bimolecular gas-phase abstraction step SiH3 + CoCl2 → SiH3Cl + CoCl by ωB97X-D3(BJ) -> Co–Cl interatomic distance for the bond that reacts in the first reactant 2.09 Å, Mayer's bond order for the reacting cobalt-chlorine bond in the first-listed reactant 1.13, Hirshfeld atomic charge on cobalt in reactant 1 0.44 e